Computed values

## a-Si91O9 (ρ = 2.335 g/cm³)
r2SCAN+rVV10 results
remark: a learned potential made the glass
pressure: 0.3 GPa